Simulation summary

We ran r2SCAN with HSE06's shift on Hf18.3Si11.3Sr5.6O64.8 glass (remark: a learned potential made the glass) and found that its calculated Tauc-plot optical bandgap is 5.856 eV and its real part of the refractive index at 633 nm is 1.814. We ran r2SCAN+rVV10 on (Hf0.51Ti0.27Si0.22)O2 glass (remark: a learned potential made the glass; this method failed its lab check; its conductivities tend to be low) and found that its Allen–Feldman (AF) thermal conductivity at room temperature is 0.749 W/mK and its α(300 K) is 0.312 mm²/s.